Calculated properties

We ran PBEsol (partly with r²SCAN force constants) + T-matrix and Boltzmann transport on the As_{Zn} defect in ZnInGaO4 (R3m) (ordered model, charge +3, no free-carrier scattering, 1e20 defects/cm³) (remark: the same calculation in r2SCAN missed its lab check on dopants that give free carriers; the defect's scattering is probably a little low; the real, disordered material conducts heat much less well) and found that its ⟨τ_ph-def⁻¹⟩ at 0.5 THz is 0.082 ns⁻¹ and its ⟨τ_ph-def⁻¹⟩ at 1 THz is 1.8 ns⁻¹.